Mn4Fe2GeSi (No. 115), -1.2% (001) biaxial strain
functional: PBEsol
remark: doubtful
D(E) averaged from about 0.2 eV below to about 0.2 eV above EF: 0.405 states/eV per atom
spin polarization P close to the Fermi level: 63.23 %
largest single-site spin moment (m_max): 2.345 μB
strain-induced change in total energy: 3.564 meV atom⁻¹
avg. in-plane stress (+ = tension): -4.317 GPa

LaGaAsBi (No. 20), at a pressure of 1 GPa
functional: v2-sregTM
D(E) averaged from about 0.2 eV below to about 0.2 eV above EF: 0.077 states/eV per atom

CaNiSb2 (No. 129)
functional: rMS-RPBEl
D(E) averaged from about 0.2 eV below to about 0.2 eV above EF: 0.472 states/eV per atom

Rh3Ni2Cu (No. 156)
functional: PBEsol
D(E) averaged from about 0.2 eV below to about 0.2 eV above EF: 1.476 states/eV per atom
spin polarization P close to the Fermi level: -15.89 %
largest single-site spin moment (m_max): 0.680 μB

Mg2NiCu (No. 225)
functional: HSE12s
D(E) averaged from about 0.2 eV below to about 0.2 eV above EF: 0.328 states/eV per atom
mean Fermi speed: 10.40 10⁵ m/s
GH: 35.47 GPa
polycrystalline Young's modulus (Hill): 92.27 GPa
elastic tensor component C11: 99.90 GPa
elastic tensor component C12: 65.82 GPa

Sn3Zn2SeTe4 (No. 160)
functional: LDA
D(E) averaged from about 0.2 eV below to about 0.2 eV above EF: 0.134 states/eV per atom

NbCu2Al (No. 194)
functional: WC
D(E) averaged from about 0.2 eV below to about 0.2 eV above EF: 0.325 states/eV per atom

AuGaSTe (No. 160)
functional: r2SCAN+rVV10
D(E) averaged from about 0.2 eV below to about 0.2 eV above EF: 0.198 states/eV per atom
mean Fermi speed: 3.544 10⁵ m/s

VBBiO (No. 129)
functional: TM
D(E) averaged from about 0.2 eV below to about 0.2 eV above EF: 0.378 states/eV per atom
spin polarization P close to the Fermi level: 21.41 %
largest single-site spin moment (m_max): 1.721 μB

CoIn8 (No. 189), +1.5% biaxial (0001) strain at constant perpendicular cell length
functional: MS-B86bl
D(E) averaged from about 0.2 eV below to about 0.2 eV above EF: 0.463 states/eV per atom

Sn3Se4 (No. 12), -3% (001) biaxial strain
functional: HSE06
D(E) averaged from about 0.2 eV below to about 0.2 eV above EF: 0.292 states/eV per atom

V4CrMn (No. 123), +1.2% (100) biaxial strain
functional: PBEsol
D(E) averaged from about 0.2 eV below to about 0.2 eV above EF: 0.850 states/eV per atom
strain-induced change in total energy: 4.381 meV atom⁻¹
avg. in-plane stress (+ = tension): 5.046 GPa

Zr4P3O (No. 65)
functional: LDA
D(E) averaged from about 0.2 eV below to about 0.2 eV above EF: 0.533 states/eV per atom

Pd5Zn4Al (P4/mmm)
functional: r2SCAN+SOC
D(E) averaged from about 0.2 eV below to about 0.2 eV above EF: 0.314 states/eV per atom

Au4Cu (No. 139)
functional: WC
D(E) averaged from about 0.2 eV below to about 0.2 eV above EF: 0.306 states/eV per atom

ordered LaAs0.8Sb0.2 (No. 139), -0.75% (001) biaxial strain
functional: PBEsol
D(E) averaged from about 0.2 eV below to about 0.2 eV above EF: 0.107 states/eV per atom
strain-induced change in total energy: 1.967 meV atom⁻¹
avg. in-plane stress (+ = tension): -1.397 GPa

Ta7Ni (No. 229)
functional: TASK
D(E) averaged from about 0.2 eV below to about 0.2 eV above EF: 0.917 states/eV per atom

VSe (No. 194), +0.8% axial strain in the [1-100] direction
functional: r2SCAN
remark: not the ground state
D(E) averaged from about 0.2 eV below to about 0.2 eV above EF: 0.089 states/eV per atom
spin polarization P close to the Fermi level: 34.73 %
largest single-site spin moment (m_max): 2.716 μB
strain-induced change in total energy: 0.401 meV atom⁻¹
σ (uniaxial, tension positive): 0.828 GPa

Hf3Zr3Ta2N2 (No. 69), keeping the Zr3Ti3Ta2N2 lattice
functional: r2SCAN
D(E) averaged from about 0.2 eV below to about 0.2 eV above EF: 0.573 states/eV per atom

Cr3Rh4 (I4/mmm), -1.5% biaxial strain in the (001) plane
functional: r2SCAN
D(E) averaged from about 0.2 eV below to about 0.2 eV above EF: 0.887 states/eV per atom
strain-induced change in total energy: 8.408 meV atom⁻¹
avg. in-plane stress (+ = tension): -6.959 GPa

ordered CoS0.25Te0.75 (No. 99)
functional: r2SCAN+rVV10
D(E) averaged from about 0.2 eV below to about 0.2 eV above EF: 1.008 states/eV per atom

SrNiRuGe2 (I-4m2), +1.6% biaxial strain in the (100) plane, other dimensions held
functional: r2SCAN
D(E) averaged from about 0.2 eV below to about 0.2 eV above EF: 0.341 states/eV per atom
strain-induced change in total energy: 4.941 meV atom⁻¹
avg. in-plane stress (+ = tension): 2.757 GPa

Sc4IrAg2Zn (No. 166), at a pressure of 4 GPa
functional: OFR2
D(E) averaged from about 0.2 eV below to about 0.2 eV above EF: 0.652 states/eV per atom

ScNiGa (No. 189), +3% axial strain in the [1-100] direction
functional: PBEsol
D(E) averaged from about 0.2 eV below to about 0.2 eV above EF: 0.763 states/eV per atom
σ (uniaxial, tension positive): 3.273 GPa